ScIn$_4$ (I4/m) by DFT (r2SCAN) → ε$_2$ at 3 eV excluding the intraband (Drude) term 15, ε$_2$ at 5 eV excluding the intraband (Drude) term 3.3
Ca$_3$Cu$_3$Ge (C2/m) by DFT (r2SCAN) → ε$_2$ at 3 eV excluding the intraband (Drude) term 7.4, ε$_2$ at 5 eV excluding the intraband (Drude) term 4.6
Nd$_2$Ru$_3$Ge$_5$ (Ibam) by DFT (r2SCAN) → ε$_2$ at 3 eV excluding the intraband (Drude) term 14, ε$_2$ at 5 eV excluding the intraband (Drude) term 11
PdCu$_3$ (I4/mmm) by DFT (r2SCAN) → ε$_2$ at 0.5 eV excluding the intraband (Drude) term 12, ε$_2$ at 0.75 eV excluding the intraband (Drude) term 7.9, ε$_2$ at 1 eV excluding the intraband (Drude) term 11, ε$_2$ at 1.25 eV excluding the intraband (Drude) term 22, ε$_2$ at 1.5 eV excluding the intraband (Drude) term 18, ε$_2$ at 2 eV excluding the intraband (Drude) term 14